Simulation summary

[hybrid DFT (HSE06)] 1T-ZrS2 in P-3m1, trigonal: calculated minimum direct band gap = 2.45 eV
[r2SCAN+rVV10] Sc5Te in P4/mmm (remark: the magnetic order is undecided): maximum on-site magnetic moment = 0.22 μB, magnetization = 0.03 T, absolute spin polarisation at the Fermi level = 4 %, magnetic energy difference ΔE = E_other − E_FM (lowest-energy other order) = 2 meV per magnetic atom
[DFT (r2SCAN)] orthorhombic Er2Au(210) in Pnma, orthorhombic: γ_surf = 1.23 J/m^2
[r2SCAN+rVV10] Zr4GeTe5 in C2/m: calculated energy band gap = 0.00 eV
[r2SCAN+U] NaBa15Cu8O24 in C2: maximum on-site magnetic moment = 0.50 μB, magnetization = 0.00 T
[r2SCAN+D4] Sb2S in P21/m: bulk modulus = 17 GPa
[r2SCAN+rVV10] tetragonal PbZrO4 in I41/a, tetragonal: atomic volume = 12.1 Å3/atom
[learned potential, on a structure that it relaxed and DFT didn't] orthorhombic AgZnAl(100) in Amm2, orthorhombic: CO adsorption energy from a machine learning potential (structure relaxed with that potential, not DFT) = -0.13 eV